[r2SCAN] orthorhombic Nb3GaC (#63), isolated Sr solute atom (remark: it replaces Nb): solution energy E_sol at solute saturation = 3.98 eV, solute relaxation volume = 13.1 Å³ per solute atom
[r²SCAN+rVV10 with HSE06 band edges] trigonal SrZn2Sb2 (#164), vacant Zn site, in the growth limit that most favours this defect: defect formation energy of the 0 charge state for EF at the valence band edge = 0.92 eV, defect formation energy of the -1 charge state for EF at the valence band edge = 0.93 eV, defect formation energy of the -2 charge state for EF at the valence band edge = 0.98 eV
[r2SCAN] tetragonal SrMnSbF (#129), (101) surface, terminated by Sr over MnF, from the bulk band edges: EA = 1.96 eV
[r²SCAN+rVV10] hexagonal potassium phosphide (K3P) (#194), (0001) surface, terminated by K over KP: surface formation energy = 0.29 J m⁻²